First-principles data

According to r2SCAN meta-GGA, Ag₂Fe₂SeTe₃ in C2, monoclinic (remark: not the ground state) has a mean bond length between the Fe site and its 4 nearest neighbours of 2.558 Å.
At the HSE06 hybrid DFT level, Cu₄Fe₂SiGeS₈ in Pm, monoclinic shows a mean bond length between the Fe site and its 4 nearest neighbours of 2.374 Å.
According to r2SCAN meta-GGA, Ga₂FeAsS₃ in Cm, monoclinic (remark: not the ground state) has a mean bond length between the Fe site and its 4 nearest neighbours of 2.335 Å.